DFT results

r2SCAN+U predicts that ClNpO₄P (C2/m, no. 12) has a size of the spin moment per neptunium atom with spin-orbit interaction included of 2.47 μ_B.
r2SCAN+U+rVV10 gives CdCl₉Mn₂Tl₃ (P3̄m1, no. 164) a size of the spin moment per manganese atom with spin-orbit interaction included of 4.43 μ_B.
r2SCAN meta-GGA gives N₈PuSr₃Th₃ (R3̄m, no. 166) a size of the spin moment per plutonium atom with spin-orbit interaction included of 2.09 μ_B.
r2SCAN meta-GGA gives Bi2ScIrO8 (Cmmm) a size of the spin moment per iridium atom with spin-orbit interaction included of 0.47 μ_B and a net spin magnetisation including spin-orbit coupling of 1.04 μB per formula unit.
r2SCAN meta-GGA gives HfMn6Ga2Sn4 (P6/mmm) a size of the spin moment per hafnium atom with spin-orbit interaction included of 0.39 μ_B, a size of the spin moment per manganese atom with spin-orbit interaction included of 3.58 μ_B and a net spin magnetisation including spin-orbit coupling of 20.23 μB per formula unit.
r2SCAN+rVV10 gives Br₆NpSr (C2/m, no. 12) a size of the spin moment per neptunium atom with spin-orbit interaction included of 2.81 μ_B and a net spin magnetisation including spin-orbit coupling of 2.88 μB per formula unit.
r2SCAN meta-GGA predicts that Pt₃Pu₂RuSi₄ (P4̄m2, no. 115) has a size of the spin moment per plutonium atom with spin-orbit interaction included of 4.65 μ_B.
r2SCAN meta-GGA gives NiRbS₄U (P2₁/m, no. 11) a size of the spin moment per nickel atom with spin-orbit interaction included of 0.93 μ_B and a size of the spin moment per uranium atom with spin-orbit interaction included of 1.42 μ_B.